First-principles data

According to PET-OMat-S (machine-learned potential), Pb5 S1 Te4 (R3̄m, no. 166) (remark: without LO-TO splitting) has a highest zone-center phonon of 188 cm⁻¹. At the SevenNet-l3i5 (machine-learned potential) level, Cu7 Rh2 (P3̄1m, no. 162) (remark: without LO-TO splitting) shows a highest zone-center phonon of 249 cm⁻¹. At the PET-MAD-S 1.6 (machine-learned potential) level, LaAgBiF (P4/nmm) (remark: without LO-TO splitting) shows a highest zone-center phonon of 233 cm⁻¹. At the PET-OMat-S (machine-learned potential) level, Co2 Sc2 Zr3 (C2/m, no. 12) (remark: without LO-TO splitting) shows a highest zone-center phonon of 207 cm⁻¹. According to PET-MAD-S 1.6 (machine-learned potential), C6 Si5 Zr1 (P4̄m2, no. 115) (remark: without LO-TO splitting) has a highest zone-center phonon of 871 cm⁻¹. According to PET-OMAD-S (machine-learned potential), IrPt2Ge4 (C2/m) (remark: without LO-TO splitting) has a highest zone-center phonon of 258 cm⁻¹. At the rVV10 level, C₁₈H₁₀Cl₂N₂O₄ (P2₁/c, no. 14) (under 4.5 GPa) (remark: without LO-TO splitting) shows a highest zone-center phonon of 3214 cm⁻¹. According to PBEsol, Ag2 Cu7 (P3̄1m, no. 162) (remark: without LO-TO splitting) has a highest zone-center phonon of 234 cm⁻¹. At the HSE06 level, As3 B2 Ga2 Sb1 (P3m1, no. 156) (remark: without LO-TO splitting) shows a highest zone-center phonon of 642 cm⁻¹. At the PET-OMat-S (machine-learned potential) level, As4 Bi1 In8 P2 Sb1 (I4̄2m, no. 121) (remark: without LO-TO splitting) shows a highest zone-center phonon of 276 cm⁻¹. At the SevenNet-0+D3(BJ) (machine-learned potential) level, As2STe2 (P2/m) (remark: without LO-TO splitting) shows a highest zone-center phonon of 234 cm⁻¹. According to r2SCAN+D3(BJ), C₂₂H₁₈Cl₂N₂Pd (P1̄, no. 2) (remark: without LO-TO splitting) has a highest zone-center phonon of 3205 cm⁻¹. At the PBEsol level, Al2 Co2 Fe1 Ru1 Ti2 (P4̄m2, no. 115) (remark: without LO-TO splitting) shows a highest zone-center phonon of 422 cm⁻¹. According to r2SCAN+D3(BJ), Se2 Te4 Ti3 (P3̄m1, no. 164) (remark: without LO-TO splitting) has a highest zone-center phonon of 295 cm⁻¹. At the PBEsol level, α-manganese(III) oxide (Ia3̄, no. 206) (remark: without LO-TO splitting) shows a highest zone-center phonon of 582 cm⁻¹. According to PBEsol, Al2 Ni1 Ru1 (P4/mmm, no. 123) (remark: without LO-TO splitting) has a highest zone-center phonon of 392 cm⁻¹.